DFT results

When Cd2SeTe (P3m1) (at 4 GPa) is calculated with bond-order (force field), the softest optical mode frequency at q = 0 (negative if unstable) is 58.36 cm⁻¹.
We ran GGA-PBEsol on PrBi₂O₄I (P4/mmm) (+0.5% uniaxial strain along [100]) and found that its mean density of states in a window of roughly ±0.2 eV centred on E_F is 1.049 states/eV per atom, its spin polarisation of the electronic states near the Fermi level is 96.99 %, its maximum atom-resolved spin moment is 1.794 μB, its strain energy is 0.173 meV atom⁻¹ and its uniaxial stress σ (positive in tension) is 0.555 GPa.
We ran r2SCAN meta-GGA on SrFeGaO₄ (Pnma) and found that its net spin moment is 0.00 Bohr magnetons per atom.
When WMo (Cmme) (-1% biaxial strain in the (010) plane) is calculated with GGA-PBE, the theoretical VBM–CBM gap is 0.00 eV.
When silver thioaluminate (P3m1) is calculated with GGA-PBEsol, the softest optical mode frequency at q = 0 (negative if unstable) is 48.27 cm⁻¹, the one-third of the trace of the high-frequency dielectric tensor is 8.033 and the mean long-wavelength refractive index is 2.834. Experiment gives AgAlS2 (chalcopyrite, I-42d) a refractive index of 2.3.
When FeCoO₂ (P4/mmm) (+1.5% biaxial strain in the (001) plane) is calculated with LAK (remark: not the ground state), the theoretical VBM–CBM gap is 0.00 eV.
We ran MACE-MPA-0 (machine-learned potential) on Ba₂RuNbO₆ (P4/mmm) and found that its K_0 is 155 GPa.
When spinel V₂AlO₄ (Fd3̄m) (+6.75% shear strain between [110] and [001]) is calculated with GGA-PBE, the mean density of states in a window of roughly ±0.4 eV centred on E_F is 0.613 states/eV per atom, the strain energy is 9.938 meV atom⁻¹ and the σ_shear is 4.759 GPa.
We ran GGA-PBE on HfZrN (Cmmm) and found that its D_calc is 9.909 g/cm^3, its avg. NN distance r_NN is 2.247 Å, its unit cell dimension a is 7.546 Å, its c-axis lattice parameter is 3.279 Å and its average distance from the Zr site to its 3 nearest neighbors is 2.271 Å.
When CaMg₉Co₂ (P6/mmm) (+1.6% uniaxial strain along [1-100]) is calculated with GGA-PBEsol, the mean density of states in a window of roughly ±0.4 eV centred on E_F is 0.723 states/eV per atom, the strain energy is 0.679 meV atom⁻¹ and the uniaxial stress σ (positive in tension) is 0.555 GPa.
We ran r2SCAN meta-GGA on Tl2InCrF6 (Fm-3m) and found that its theoretical band gap on the k-point mesh, which may exceed the true gap (0 if below 0.1 eV) is 2.38 eV.
We ran DFT-LDA on TiZrN₂ (P6̄m2) and found that its unit cell dimension a is 3.027 Å, its c-axis lattice parameter is 5.226 Å, its D_calc is 6.690 g/cm^3, its avg. NN distance r_NN is 2.162 Å, its distance from titanium to the closest atom in its first coordination shell is 2.140 Å and its maximum distance from Ti to its first-shell neighbors is 2.140 Å.
When GaAlPSb (P3m1) (+3.38% shear strain between [1-100] and [0001]) is calculated with MACE-MPA-0 (machine-learned potential), the strain energy is 2.682 meV atom⁻¹ and the σ_shear is 0.992 GPa.
When Ni₄Cd₃Ge₃ (P2/m) (at 15 GPa) is calculated with r2SCAN meta-GGA, the theoretical VBM–CBM gap is 0.00 eV.
When Ru2PtNi (P-6m2) is calculated with PET-OMat-S (machine-learned potential), the arithmetic mean of the Voigt and Reuss shear moduli is 100.3 GPa, the Hill Young's modulus E_H is 267.1 GPa, the C11 is 420.9 GPa, the C12 is 199.2 GPa, the C13 is 179.8 GPa and the C33 is 412.6 GPa.
We ran r2SCAN meta-GGA on AgIn₄ (I4/mmm) (on the lattice of CuIn4) and found that its theoretical VBM–CBM gap is 0.00 eV.
We ran GGA-PBEsol on Ga₅N₄As (R3m) and found that its mean density of states in a window of roughly ±0.2 eV centred on E_F is 0.176 states/eV per atom.
We ran r2SCAN meta-GGA on Li₂Ni₃GaO₆ (C2) and found that its net spin moment is 0.42 Bohr magnetons per atom.
When Co₃Cu₃Sb₂ (P4̄m2) is calculated with MACE-MPA-0 (machine-learned potential), the arithmetic mean of the Voigt and Reuss shear moduli is 52.08 GPa, the Hill Young's modulus E_H is 138.9 GPa, the C11 is 189.9 GPa, the C12 is 108.3 GPa, the C13 is 113.4 GPa and the C33 is 201.7 GPa.
We ran GGA-PBEsol on Pb6O (P-31c) (-3% biaxial strain in the (0001) plane) (remark: doubtful) and found that its strain energy is 9.185 meV atom⁻¹.
When Co2OS (R-3m) (spins ferromagnetic) is calculated with DFT-LDA, the mean density of states in a window of roughly ±0.4 eV centred on E_F is 1.155 states/eV per atom, the spin polarisation of the electronic states near the Fermi level is -51.15 % and the maximum atom-resolved spin moment is 1.076 μB.
When GeSiO₄ (Cmmm) (+1.2% uniaxial strain along [001]) is calculated with rigid-ion Morse (force field), the average volume per atom is 8.9 Å³ per atom.
We ran GGA-PBE on CuAl₃ (P3̄m1) and found that its ΔE_f is -0.03 eV atom⁻¹.
When WGeO₄ (Cmmm) is calculated with AM05, the average volume per atom is 10.5 Å³ per atom.
When In6Se7 (P21/m) is calculated with r2SCANh (remark: doubtful), the theoretical VBM–CBM gap is 0.67 eV. Measurements on it find a band gap of 0.34 eV (monoclinic, In6Te7 type, indirect).
We ran TPSS on TiIrO₄ (Cmmm) (+1% uniaxial strain along [001]) and found that its mean density of states in a window of roughly ±0.2 eV centred on E_F is 0.370 states/eV per atom.
We ran PET-OMat-S (machine-learned potential) on GaAlSbBi (P3m1) (+1.5% biaxial strain in the (0001) plane) and found that its strain energy is 4.009 meV atom⁻¹ and its average in-plane stress (tensile positive) is 1.303 GPa.
When WHfV₂O₈ (Cmmm) is calculated with r2SCAN meta-GGA, the net spin moment is 0.33 Bohr magnetons per atom.
When Li₂HfWO₆ (C2) (-1.6% uniaxial strain along [001]) is calculated with GGA-PBE, the average volume per atom is 12.4 Å³ per atom.
When Ti₂AlN₃ (P6₃mc) is calculated with MACE-MPA-0 (machine-learned potential), the K_0 is 191 GPa.
When tetragonal SrTiO3 (I4/mcm) (+1% uniaxial strain along [001]) is calculated with rigid-ion Morse (force field) (remark: doubtful), the strain energy is 0.616 meV atom⁻¹ and the uniaxial stress σ (positive in tension) is 1.631 GPa.
When BaSr₂Ti₃O₉ (P3̄m1) (+2% biaxial strain in the (11-20) plane) is calculated with GGA-PBEsol, the (112̄0) out-of-plane strain is -1.195 %.